PBEsol run on tetragonal Rh₂AgCu₃ in No. 123, fixed Rh₂AgZn₃ cell finished: ρ_0λ averaged over transport directions = 10.44 10⁻¹⁶ Ω m², basal-plane ρλ = 9.202 10⁻¹⁶ Ω m², ρ_0λ along c = 14.28 10⁻¹⁶ Ω m²
PBEsol run on tetragonal La₂PdCu in No. 123 finished: ρ_0λ averaged over transport directions = 9.660 10⁻¹⁶ Ω m², basal-plane ρλ = 9.167 10⁻¹⁶ Ω m², ρ_0λ along c = 10.83 10⁻¹⁶ Ω m², Poisson's ratio (Voigt–Reuss–Hill average) = 0.398, longitudinal wave speed c_L in a polycrystal = 3.264 km s⁻¹, S-wave velocity of the polycrystalline material = 1.344 km s⁻¹
PBEsol run on Y2PdAg in P4/mmm finished: ρ_0λ averaged over transport directions = 9.354 10⁻¹⁶ Ω m², basal-plane ρλ = 9.066 10⁻¹⁶ Ω m², ρ_0λ along c = 9.987 10⁻¹⁶ Ω m², Poisson's ratio (Voigt–Reuss–Hill average) = 0.349, longitudinal wave speed c_L in a polycrystal = 4.091 km s⁻¹, S-wave velocity of the polycrystalline material = 1.968 km s⁻¹
PBEsol run on Ni3Si in I4/mmm, on the lattice of Ni3Ge finished: ρ_0λ averaged over transport directions = 8.745 10⁻¹⁶ Ω m², basal-plane ρλ = 12.64 10⁻¹⁶ Ω m², ρ_0λ along c = 5.411 10⁻¹⁶ Ω m²
PBEsol run on Hf2InN in R-3m finished: ρ_0λ averaged over transport directions = 17.34 10⁻¹⁶ Ω m², basal-plane ρλ = 17.35 10⁻¹⁶ Ω m², ρ_0λ along c = 17.33 10⁻¹⁶ Ω m², Poisson's ratio (Voigt–Reuss–Hill average) = 0.267, longitudinal wave speed c_L in a polycrystal = 4.658 km s⁻¹, S-wave velocity of the polycrystalline material = 2.625 km s⁻¹
PBEsol run on tetragonal Zr₂Ru in No. 139 finished: ρ_0λ averaged over transport directions = 9.562 10⁻¹⁶ Ω m², basal-plane ρλ = 7.684 10⁻¹⁶ Ω m², ρ_0λ along c = 18.70 10⁻¹⁶ Ω m², Poisson's ratio (Voigt–Reuss–Hill average) = 0.309, longitudinal wave speed c_L in a polycrystal = 5.284 km s⁻¹, S-wave velocity of the polycrystalline material = 2.777 km s⁻¹
PBEsol run on tetragonal CaLa₂Cu in No. 99 finished: ρ_0λ averaged over transport directions = 16.11 10⁻¹⁶ Ω m², basal-plane ρλ = 14.40 10⁻¹⁶ Ω m², ρ_0λ along c = 21.13 10⁻¹⁶ Ω m², Poisson's ratio (Voigt–Reuss–Hill average) = 0.232, longitudinal wave speed c_L in a polycrystal = 3.194 km s⁻¹, S-wave velocity of the polycrystalline material = 1.888 km s⁻¹
PBEsol run on rhombohedral LaPdAuAg in No. 160 finished: ρ_0λ averaged over transport directions = 16.34 10⁻¹⁶ Ω m², basal-plane ρλ = 13.35 10⁻¹⁶ Ω m², ρ_0λ along c = 29.60 10⁻¹⁶ Ω m², Poisson's ratio (Voigt–Reuss–Hill average) = 0.373, longitudinal wave speed c_L in a polycrystal = 3.359 km s⁻¹, S-wave velocity of the polycrystalline material = 1.512 km s⁻¹
optB88-vdW run on CaPtN in P4/mmm finished: ρ_0λ averaged over transport directions = 12.25 10⁻¹⁶ Ω m², basal-plane ρλ = 155.1 10⁻¹⁶ Ω m², ρ_0λ along c = 4.311 10⁻¹⁶ Ω m², Poisson's ratio (Voigt–Reuss–Hill average) = 0.283, longitudinal wave speed c_L in a polycrystal = 4.793 km s⁻¹, S-wave velocity of the polycrystalline material = 2.636 km s⁻¹
PBEsol run on tetragonal ScAg₂Ga in No. 123 finished: ρ_0λ averaged over transport directions = 13.83 10⁻¹⁶ Ω m², basal-plane ρλ = 11.94 10⁻¹⁶ Ω m², ρ_0λ along c = 20.22 10⁻¹⁶ Ω m², Poisson's ratio (Voigt–Reuss–Hill average) = 0.416
PBEsol run on PdNiCuIn in I-4m2 finished: ρ_0λ averaged over transport directions = 10.41 10⁻¹⁶ Ω m², basal-plane ρλ = 13.89 10⁻¹⁶ Ω m², ρ_0λ along c = 6.939 10⁻¹⁶ Ω m², Poisson's ratio (Voigt–Reuss–Hill average) = 0.355, longitudinal wave speed c_L in a polycrystal = 4.774 km s⁻¹, S-wave velocity of the polycrystalline material = 2.263 km s⁻¹
PBEsol run on V2PtGa in P4/mmm finished: ρ_0λ averaged over transport directions = 7.197 10⁻¹⁶ Ω m², basal-plane ρλ = 6.200 10⁻¹⁶ Ω m², ρ_0λ along c = 10.61 10⁻¹⁶ Ω m², Poisson's ratio (Voigt–Reuss–Hill average) = 0.378
PBEsol run on Hf2PdN in R-3m finished: ρ_0λ averaged over transport directions = 12.24 10⁻¹⁶ Ω m², basal-plane ρλ = 9.642 10⁻¹⁶ Ω m², Poisson's ratio (Voigt–Reuss–Hill average) = 0.329, longitudinal wave speed c_L in a polycrystal = 4.665 km s⁻¹, S-wave velocity of the polycrystalline material = 2.355 km s⁻¹, elastic-constant Debye temperature T_D = 319.5 K
PBEsol run on tetragonal TaGa₂Al in No. 119 finished: ρ_0λ averaged over transport directions = 51.55 10⁻¹⁶ Ω m², basal-plane ρλ = 51.38 10⁻¹⁶ Ω m², ρ_0λ along c = 51.90 10⁻¹⁶ Ω m², Poisson's ratio (Voigt–Reuss–Hill average) = 0.216, longitudinal wave speed c_L in a polycrystal = 5.453 km s⁻¹, S-wave velocity of the polycrystalline material = 3.282 km s⁻¹
r2SCAN run on hcp Cd, ε_[112̄0] = -0.75%, uniaxial (remark: doubtful: two programs disagree under PBEsol) finished: ρ_0λ averaged over transport directions = 12.85 10⁻¹⁶ Ω m²